DFT results

* Sr2CaPuO6 (P2_1/c, no. 14): r2SCAN electron mass (along c) 13 m_e, electron mass (along b) 21 m_e, electron mass (normal to the bc plane) 22 m_e
* C13H16N4O4S (P-1, no. 2): r²SCAN+rVV10 electrons per atom (filled shells, N 2p) 3.2, band centre from the valence band top (filled shells, N 2p) -6.17 eV, electrons per atom (filled shells, S 3p) 4.4, band centre from the valence band top (filled shells, S 3p) -1.43 eV
* Zn3MnO4 (I-42m): r²SCAN+U hole mass (in the ab plane) 1.8 m_e, hole mass (along c) 3.2 m_e
* La2Ni4GeP3 (P-4m2): r2SCAN field gradient Vzz (La) -3.73 ×10²¹ V/m², field gradient's asymmetry (La) 0.87, quadrupole coupling size (La) 18.6 MHz, highest NQR line (La) 3.66 MHz, field gradient Vzz (Ge) -14.7 ×10²¹ V/m², field gradient's asymmetry (Ge) 0.00
* KBi3O4Cl2 (Cmcm): r²SCAN shifted to the HSE06 gap refractive index at long wavelengths 2.12, electronic permittivity 4.49, refractive index at 589 nm 2.19, birefringence at long wavelengths 0.129, birefringence at 589 nm 0.142, Abbe number 22
* LaAu2ZnSi (I-4m2, no. 119): r2SCAN resistivity times mean free path along worst axis 24.2 ×10⁻¹⁶ Ω m²
* Fe3Pt (Pmmm, no. 47): r2SCAN unscreened plasma energy of free electrons 6.19 eV, least unscreened plasma energy over polarisations 5.66 eV, plasmonic quality −ε1/ε2 at 633 nm 0.16, sunlight absorbed by an opaque piece 35 %, daylight through a 10 nm film 21 %, width of hyperbolic range 0.00 eV
* Cs2TlPaS4 (P2/m): r²SCAN+rVV10 bulk modulus 34 GPa
* RbCaCrO4 (P2_1/m, no. 11): r²SCAN+U mean electron mass 5.00 electron masses
* HfCo4Sn (F-43m, no. 216): r2SCAN energy of formation -0.15 eV per atom
* SrHf2N3 (Immm): r2SCAN elastic constant (C44) 117 GPa, elastic constant (C55) 39.6 GPa, elastic constant (C66) 125 GPa
* Sr2BiZnO5 (Cmc2_1, no. 36): r2SCAN interband ε2 (0.5 eV) 0.01, interband ε2 (0.75 eV) 0.00, interband ε2 (1 eV) 0.00, interband ε2 (1.25 eV) 0.01, interband ε2 (1.5 eV) 0.36, interband ε2 (2 eV) 1.4
* CaVF6 (P-1): r²SCAN+U shifted to the HSE06 gap refractive index at long wavelengths 1.50, electronic permittivity 2.26, refractive index at 589 nm 1.52, birefringence at long wavelengths 0.019, birefringence at 589 nm 0.020, Abbe number 41
* CeCo4B4-type erbium rhodium boride: r2SCAN states at the Fermi level per eV per atom of its element (Er 5d) 0.55, states at the Fermi level per eV per atom of its element (Rh 4d) 0.54, states at the Fermi level per eV per atom of its element (B 2p) 0.26
* Mg3InSn2 (Cmmm, no. 65): r2SCAN unscreened plasma energy of free electrons 9.09 eV, least unscreened plasma energy over polarisations 7.97 eV, lowest plasmon 12.43 eV, plasmonic quality −ε1/ε2 at 633 nm 0.52, sunlight absorbed by an opaque piece 18 %, daylight through a 10 nm film 17 %
* NdPuZn2Sb2O2 (P4mm, no. 99): HSE06 (remark: 4f levels left out) theoretical band gap 0.74 eV